{"formula": "α-cristobalite SiO2(101) with 4.9 single silanols per nm²", "case": "band of the antisymmetric C-H stretch of CH3 bonded to O (6 modes per cell) at the reacting site after the step O-H* + Si(nPr)(OMe)3 → O-Si(OMe)3* + C3H8, 1.6 nm² cell", "xc": "r2SCAN+rVV10", "remark": "the product may have lower forms", "mean internuclear distance r of the bonds taking part in the stretch [Å]": 1.091, "longitudinal Cartesian force constant between the bonded atoms [eV/Å²]": 30.4}
{"formula": "bare Al(111)", "case": "band of the antisymmetric Ru-C stretch of C bonded to O and Ru (mixed with the skeletal bend at C bonded to three C and Ru; 2 modes per cell) at the reacting site after the step Ru(dmbd)(CO)3 → Ru(dmbd)(CO)2* + CO* (dmbd = 2,3-dimethylbutadiene), 1.1 nm² cell", "xc": "rev-vdW-DF2", "remark": "the product may have lower forms", "mean internuclear distance r of the bonds taking part in the stretch [Å]": 1.899}
{"formula": "β-Si3N4(0001) functionalized with NH2 at 6.0/nm² and NH at 6.0/nm²", "case": "band of the O-C stretch of CH3 bonded to O (2 modes per cell) at the reacting site after the step N-H* + SiPh(OMe)3 → N-SiPh(OMe)2* + MeOH, 1.5 nm² cell", "xc": "rev-vdW-DF2", "remark": "the product may have lower forms", "mean internuclear distance r of the bonds taking part in the stretch [Å]": 1.430}
{"formula": "clean Rh(111)", "case": "band of the symmetric Mo-O stretch of O bonded to Mo and Rh (one mode per cell) at the reacting site before the step MoO2Cl* → MoO2* + Cl* (earlier: MoO2Cl2 dissociates at its bond to Cl), 1.0 nm² cell", "xc": "r2SCAN+rVV10", "mean internuclear distance r of the bonds taking part in the stretch [Å]": 1.761, "longitudinal Cartesian force constant between the bonded atoms [eV/Å²]": 31.4}
{"formula": "bare Ir(111)", "case": "band of the antisymmetric C-H stretch of CH2 bonded to two C (2 modes per cell) at the reacting site after the step Ru(EtCp)2 → C14H17Ru* + H* (Ru(EtCp)2 dissociates at a C-H bond of an ethyl's CH3), 1.0 nm² cell", "xc": "rev-vdW-DF2", "remark": "the product may have lower forms", "mean internuclear distance r of the bonds taking part in the stretch [Å]": 1.107}
{"formula": "OH-terminated 4H-SiC(0001) (one OH per surface Si atom)", "case": "band of the Si-O stretch of OH bonded to Si (mixed with the bend of OH bonded to Si; motion of the slab's own bonds; 9 modes per cell) at the reacting site after the step O-H* + HfCl4 → O-HfCl3* + HCl, 1.0 nm² cell", "xc": "rev-vdW-DF2", "remark": "an idealized termination; the product may have lower forms", "mean internuclear distance r of the bonds taking part in the stretch [Å]": 1.660}
{"formula": "amorphous InGaZnO4 surface with 6.9 OH groups per nm²", "case": "band of the In-O stretch of OH bonded to Ga and In (mixed with the Ga-O stretch of OH bonded to Ga and In; one mode per cell) at the reacting site before the step O-H* + O-AlMe2* → (O)2AlMe* + CH4 (earlier: AlMe3 monomer binds at O-H and loses Me as CH4), 1.2 nm² cell", "xc": "r2SCAN+rVV10", "remark": "one small patch, and a learned potential made the glass", "mean internuclear distance r of the bonds taking part in the stretch [Å]": 2.101}
{"formula": "(2×1) reconstruction of clean Si(001)", "case": "band of the C-Si stretch of SiH3 bonded to C (mixed with the skeletal bend at C bonded to four Si; one mode per cell) at the reacting site after the step SiH4(g) → SiH3* + H* (at the two atoms of one dimer (bare Si and bare C)), 2.4 nm² cell", "xc": "rev-vdW-DF2", "remark": "another conformer than in r2SCAN+rVV10; the product may have lower forms", "mean internuclear distance r of the bonds taking part in the stretch [Å]": 1.895}
{"formula": "clean Si0.5Ge0.5(001)-2×1", "case": "band of the Si-H stretch of SiH bonded to two Ge and Si (one mode per cell) at the reacting site after the step Si2H6(g) → Si2H5* + H* (at the two atoms of one dimer (bare Si and bare Si)), 2.5 nm² cell", "xc": "r2SCAN+rVV10", "remark": "the product may have lower forms", "mean internuclear distance r of the bonds taking part in the stretch [Å]": 1.493, "longitudinal Cartesian force constant between the bonded atoms [eV/Å²]": 16.1}
{"formula": "hydroxylated α-Al2O3(0001), with 15.3 bridging OH per nm²", "case": "band of the antisymmetric Al-C stretch of CH3 bonded to Al (mixed with the rock of CH3 bonded to Al; the higher in wavenumber of 2 such; 2 modes per cell) at the reacting site after the step O-SiMe3* + Al2Me6 → O-Al2Me5* + SiMe4 (earlier: SiMe3(NMe2) binds at O-H and loses NMe2 as HNMe2), 1.4 nm² cell", "xc": "rev-vdW-DF2", "remark": "the product may have lower forms", "mean internuclear distance r of the bonds taking part in the stretch [Å]": 1.980}
{"formula": "clean Ru(0001)", "case": "band of the antisymmetric C-H stretch of CH3 bonded to N (2 modes per cell) at the reacting site after the step SiMe3* → SiMe2* + Me* (earlier: SiMe3(NMe2) dissociates at its bond to NMe2), 1.0 nm² cell", "xc": "rev-vdW-DF2", "remark": "the product may have lower forms", "mean internuclear distance r of the bonds taking part in the stretch [Å]": 1.108}
{"formula": "bare hexagonal La2O3(0001)", "case": "band of the Si-O stretch of O bonded to three La and Si (mixed with the symmetric N-C stretch of CH3 bonded to N; the higher in wavenumber of 2 such; one mode per cell) at the reacting site after the step SiMe3(NMe2) → SiMe3* + NMe2*, 1.2 nm² cell", "xc": "PBEsol", "remark": "the product may have lower forms", "mean internuclear distance r of the bonds taking part in the stretch [Å]": 1.664}
{"formula": "hydroxylated monoclinic HfO2(-111), with 2.3 terminal OH and 2.3 bridging OH per nm²", "case": "band of the O-H stretch of hydrogen-bonded OH bonded to two Hf (3 modes per cell) at the reacting site before the step O-H* + TiCl4 → O-TiCl3* + HCl, 1.3 nm² cell", "xc": "PBEsol", "mean internuclear distance r of the bonds taking part in the stretch [Å]": 1.030}
{"formula": "(2×1)-reconstructed Ge(100) surface with each dimer capped by one OH and one H and all OH on the same side of the row", "case": "band of the Ge-O stretch of OH bonded to Ge (2 modes per cell) at the reacting site after the step O-H* + HfCl4 → O-HfCl3* + HCl, 1.3 nm² cell", "xc": "r2SCAN+rVV10", "remark": "the product may have lower forms", "mean internuclear distance r of the bonds taking part in the stretch [Å]": 1.811, "longitudinal Cartesian force constant between the bonded atoms [eV/Å²]": 20.1}
{"formula": "bare monoclinic ZrO2(-111)", "case": "band of the Hf-Cl stretch of Cl bonded to Hf (one mode per cell) at the reacting site after the step HfCl3* → HfCl2* + Cl* (earlier: HfCl4 dissociates at its bond to Cl), 1.3 nm² cell", "xc": "r2SCAN+rVV10", "remark": "the product may have lower forms", "mean internuclear distance r of the bonds taking part in the stretch [Å]": 2.326, "longitudinal Cartesian force constant between the bonded atoms [eV/Å²]": 15.2}
{"formula": "W(110)-(2×1)-O with O in threefold hollows at half-monolayer coverage", "case": "band of the antisymmetric C-H stretch of CH3 bonded to Si (6 modes per cell) at the reacting site after the step SiMe3(NMe2) → SiMe3* + NMe2*, 1.1 nm² cell", "xc": "rev-vdW-DF2", "remark": "the product may have lower forms", "mean internuclear distance r of the bonds taking part in the stretch [Å]": 1.102}